Within DFT-HSE06, Ag4NiRh [Pmmm, no. 47] (remark: doubtful) is found to have a lowest optical-branch frequency at the BZ center (negative for an imaginary mode) of 47.09 1/cm. TiHf2O6 [P-3m1, no. 164] was studied in HSE06+D3(BJ), where its calculated direct band gap equals 3.992 eV. Pb3GeO8 [P-4m2, no. 115] was studied in DFT-PBEsol (remark: doubtful: two programs disagree under PBEsol), where its lowest optical-branch frequency at the BZ center (negative for an imaginary mode) equals -132.4 1/cm. Sr2Ni2Si5Ge [Amm2] was studied in DFT-r2SCAN, where its lowest optical-branch frequency at the BZ center (negative for an imaginary mode) equals 109.1 1/cm. Within DFT-r2SCAN, Sc4AsSb2Bi [P2/m, no. 10] (-1.2% biaxial strain in the (001) plane) (remark: without LO-TO splitting) is found to have a highest-frequency Γ mode without LO–TO splitting of 268 1/cm. Within SCAN+rVV10, AlGeP [R3m, no. 160] is found to have an E_form of -0.42 eV per atom. Within r2SCAN+D3(BJ)-ATM, SnGaPd [F-43m, no. 216] is found to have a DOS within ~0.2 eV of E_F of 0.320 states/eV per atom and a Fermi velocity averaged over the Fermi surface of 10.94 10⁵ m/s. HfSiO4 [I41/a, no. 88] (on the lattice of TiSiO4) was studied in DFT-r2SCAN, where its lowest optical-branch frequency at the BZ center (negative for an imaginary mode) equals 166.9 1/cm, its mean electronic dielectric constant ε_∞ equals 3.993, its n_∞ (orientational average) equals 1.998 and its birefringence n_∥ − n_⊥ relative to the optic axis equals 0.005. Experiment gives unstrained HfSiO4 (phase not stated) an electronic permittivity of 3.8.